wurtzite AlN in P63mc, vacancy of N, charge +3, atom: Al with 3 N at 1.80 to 1.81 Å, 2.3 Å from the defect
functional: HSE06 ΔSCF on r²SCAN geometries
remark: such values missed their lab check, which had only other elements
core-level Al 2p binding-energy shift (relative to the perfect crystal): 2.23 eV

α-Al$_{2}$O$_{3}$, Cd replacing Al (Cd$_{Al}$), charge -1, atom: Al with 6 O at 1.90 to 1.93 Å, 2.9 Å from the defect
functional: HSE06 ΔSCF on r²SCAN geometries
remark: such values missed their lab check, which had only other elements
core-level Al 2p binding-energy shift (relative to the perfect crystal): -0.62 eV

Al$_{2}$O$_{3}$/4H-SiC(0001) stack, Al atom (bonded to 6 O at 1.81 to 2.14 Å; 1.9 Å into the amorphous Al2O3 from the interface at the Si face (0001) of 4H-SiC) in a stack
functional: PBEsol ΔSCF on HSE06 geometries
remark: atoms' shifts narrowly missed their lab check; one small model of the interface; the frozen core made Al's shifts 12% off in test molecules
core-level Al 2p binding-energy shift (relative to the mean line inside the amorphous Al2O3): -0.88 eV
initial-state part of the Al 2p shift (relative to the mean line inside the amorphous Al2O3): -0.70 eV
final-state (screening) part of the Al 2p shift (relative to the mean line inside the amorphous Al2O3): -0.18 eV

AlAs, missing As atom (V$_{As}$), charge -1, atom: Al with 3 As at 2.48 to 2.68 Å and 1 Al at 2.86 Å, 2.1 Å from the defect
functional: r²SCAN ΔSCF
remark: such values missed their lab check, which had only other elements
core-level Al 2p binding-energy shift (relative to the perfect crystal): -0.53 eV
initial-state part of the Al 2p shift (relative to the perfect crystal): -0.26 eV
final-state (screening) part of the Al 2p shift (relative to the perfect crystal): -0.27 eV

InGaZnO4 in P2/m, Al on Ga's site next to Li on Zn's site, Ga and Zn ordered in rows, charge -1, atom: Al with 5 O at 1.80 to 1.98 Å, part of the defect
functional: HSE06 ΔSCF on r²SCAN geometries
remark: such values missed their lab check, which had only other elements
core-level Al 2p binding-energy shift (relative to Al on Ga's site at charge 0): -0.49 eV

Al$_{2}$O$_{3}$/Al$_{0.25}$Ga$_{0.75}$N(0001), Al atom (bonded to 4 O at 1.74 to 1.83 Å; 3.4 Å from the defect's centre; 1.9 Å into the amorphous Al2O3 from the interface at the N face (000-1) of Al0.25Ga0.75N) at an O vacancy (charge +2; 2.9 Å into the amorphous Al2O3 from the interface at the N face (000-1) of Al0.25Ga0.75N) in a stack
functional: PBEsol ΔSCF on HSE06 geometries
remark: atoms' shifts narrowly missed their lab check; one small model of the interface; the glass has partly ordered; includes a wider rearrangement of the stack; atoms move off their sites; the frozen core made Al's shifts 12% off in test molecules; includes this model's interface dipole
core-level Al 2p binding-energy shift (relative to the mean line inside the Al0.25Ga0.75N without the defect): 2.68 eV
initial-state part of the Al 2p shift (relative to the mean line inside the Al0.25Ga0.75N without the defect): 2.04 eV
final-state (screening) part of the Al 2p shift (relative to the mean line inside the Al0.25Ga0.75N without the defect): 0.64 eV

wurtzite GaN in P63mc, Al on Ga's site next to interstitial F, charge -1, atom: Al with 1 F at 1.81 Å and 4 N at 1.95 to 1.97 Å, part of the defect
functional: HSE06 ΔSCF on r²SCAN geometries
remark: such values missed their lab check, which had only other elements
core-level Al 2p binding-energy shift (relative to Al on Ga's site at charge 0): -0.27 eV

Al2O3 on Si(001), Al atom (bonded to 5 O at 1.79 to 2.04 Å; 1.9 Å into the amorphous Al2O3 from the interface) in a stack
functional: HSE06 ΔSCF
remark: atoms' shifts narrowly missed their lab check; one small model of the interface; the frozen core made Al's shifts 12% off in test molecules
core-level Al 2p binding-energy shift (relative to the mean line inside the amorphous Al2O3): 1.06 eV

Si, O-Al pair (O$_{i}$–Al$_{Si}$), charge +1, atom: Al with 1 O at 1.79 Å and 2 Si at 2.34 Å, part of the defect
functional: HSE06 ΔSCF on r²SCAN geometries
remark: such values missed their lab check, which had only other elements; one k-point can split like atoms by about 0.3 eV
core-level Al 2p binding-energy shift (relative to Al on Si's site at charge -1): 2.48 eV

orthorhombic HfO2(100) on amorphous Al2O3, Al atom (bonded to 6 O at 1.79 to 2.18 Å; 0.8 Å into the amorphous Al2O3 from the interface) in a stack
functional: PBEsol ΔSCF on HSE06 geometries
remark: atoms' shifts narrowly missed their lab check; one small model of the interface; the frozen core made Al's shifts 12% off in test molecules
core-level Al 2p binding-energy shift (relative to the mean line inside the amorphous Al2O3): -0.62 eV
initial-state part of the Al 2p shift (relative to the mean line inside the amorphous Al2O3): -0.36 eV
final-state (screening) part of the Al 2p shift (relative to the mean line inside the amorphous Al2O3): -0.26 eV

amorphous Al2O3 on amorphous InGaZnO4, Al atom (bonded to 5 O at 1.75 to 2.15 Å and 1 Cl at 2.26 Å; bonded to the added Cl; 2.9 Å into the amorphous Al2O3 from the interface) at an O vacancy with added Cl (charge +1; 5.2 Å into the amorphous Al2O3 from the interface) in a stack
functional: HSE06 ΔSCF
remark: atoms' shifts narrowly missed their lab check; one small model of the interface; the frozen core made Al's shifts 12% off in test molecules
core-level Al 2p binding-energy shift (relative to the same atom without the defect): 0.66 eV

bilayer of a-Al$_{2}$O$_{3}$ on top of a-SiO$_{2}$, Al atom (bonded to 4 O at 1.68 to 1.89 Å; 1.9 Å from the defect's centre; 0.9 Å into the amorphous Al2O3 from the interface) at an O vacancy (charge +2; 1.2 Å into the amorphous Al2O3 from the interface) in a stack
functional: r²SCAN ΔSCF on HSE06 geometries
remark: atoms' shifts narrowly missed their lab check; one small model of the interface; includes a wider rearrangement of the stack; the frozen core made Al's shifts 12% off in test molecules
core-level Al 2p binding-energy shift (relative to the mean line inside the amorphous Al2O3 without the defect): 2.20 eV

TiN(001)/a-Al$_{2}$O$_{3}$/TiN(001) stack with 5.2 extra O atoms per nm², Al atom (bonded to 4 O at 1.75 to 1.92 Å; 2.8 Å from the defect's centre; 3.3 Å into the amorphous Al2O3 from the electrode's outer plane) at an O vacancy (1.9 Å into the amorphous Al2O3 from the electrode's outer plane) in a stack
functional: PBEsol ΔSCF on r²SCAN geometries
remark: atoms' shifts narrowly missed their lab check; one small model of the interface; the stack has a lower, rebuilt form; the frozen core made Al's shifts 12% off in test molecules
core-level Al 2p binding-energy shift (relative to the same atom without the defect): 0.56 eV
initial-state part of the Al 2p shift (relative to the same atom without the defect): 0.50 eV
final-state (screening) part of the Al 2p shift (relative to the same atom without the defect): 0.06 eV

low quartz (SiO$_{2}$), vacancy-Al pair (V$_{O}$–Al$_{Si}$), charge -1, atom: Al with 3 O at 1.73 to 1.75 Å and 1 Si at 2.51 Å, part of the defect
functional: PBEsol ΔSCF on r²SCAN geometries
remark: such values missed their lab check, which had only other elements
core-level Al 2p binding-energy shift (relative to Al on Si's site at charge -1): -0.08 eV

a-Al$_{2}$O$_{3}$/1L-MoS$_{2}$ heterostructure, Al atom (bonded to 1 F at 1.66 Å and 3 O at 1.74 to 1.81 Å; bonded to the added F; 1.9 Å into the amorphous Al2O3 from the interface) at an O dangling bond (backed by one Al) with F in place of the O (charge 0; 0.8 Å into the amorphous Al2O3 from the interface) in a stack
functional: PBEsol ΔSCF on HSE06+D3(BJ) geometries
remark: atoms' shifts narrowly missed their lab check; one small model of the interface; the frozen core made Al's shifts 12% off in test molecules
core-level Al 2p binding-energy shift (relative to the same atom without the defect): 0.21 eV
initial-state part of the Al 2p shift (relative to the same atom without the defect): 0.09 eV
final-state (screening) part of the Al 2p shift (relative to the same atom without the defect): 0.12 eV

a-Al$_{2}$O$_{3}$ with W(110) top and bottom electrodes, Al atom (bonded to 3 O at 1.80 to 1.91 Å, 1 W at 2.65 Å and 1 Al at 2.81 Å; 2.4 Å into the amorphous Al2O3 from the electrode's outer plane) in a stack
functional: r²SCAN ΔSCF
remark: atoms' shifts narrowly missed their lab check; one small model of the interface; the stack has a lower, rebuilt form; the shift's zero is unsure by a few tenths of an eV; the frozen core made Al's shifts 12% off in test molecules
core-level Al 2p binding-energy shift (relative to the mean line 3 to 5.5 Å from the metal in the amorphous Al2O3): -1.91 eV